Calculated properties

wurtzite CdTe in P63mc, +2% biaxial strain in the (11-20) plane; Stillinger-Weber (force field); strain energy per atom 4.609 meV per atom; direction-averaged in-plane stress σip (positive for tension) 1.056 GPa
GaInSc2N4 in Cmmm, +2.4% (100) biaxial strain; DFT (PBEsol); strain energy per atom 16.33 meV per atom; direction-averaged in-plane stress σip (positive for tension) 9.800 GPa
In3Pd2 in P-3m1, -0.8% (0001) biaxial strain; HSE06 hybrid DFT (remark: doubtful: the k-mesh, or the interpolation on it, may be too coarse); strain energy per atom 1.403 meV per atom; direction-averaged in-plane stress σip (positive for tension) -1.368 GPa
HfFe4Si3 in P4/mmm, -3% (001) biaxial strain, out-of-plane dimension fixed; r2SCAN meta-GGA; strain energy per atom 41.17 meV per atom; direction-averaged in-plane stress σip (positive for tension) -20.74 GPa
titanium orthosilicate in I-4, -1.5% (001) biaxial strain; MS-B86bl; strain energy per atom 1.685 meV per atom; direction-averaged in-plane stress σip (positive for tension) -0.491 GPa
Mn2CoSn in F-43m, -2% biaxial strain in the (111) plane; MACE-MPA-0 (machine-learned potential); strain energy per atom 10.54 meV per atom; direction-averaged in-plane stress σip (positive for tension) -6.353 GPa
GeSiC2 in P-4m2, +2% biaxial strain in the (001) plane; GFN1-xTB (tight binding); strain energy per atom 9.095 meV per atom; direction-averaged in-plane stress σip (positive for tension) 6.079 GPa
SrCdAsI in R-3m, +2% biaxial strain in the (0001) plane; rVV10; strain energy per atom 5.044 meV per atom; direction-averaged in-plane stress σip (positive for tension) 1.179 GPa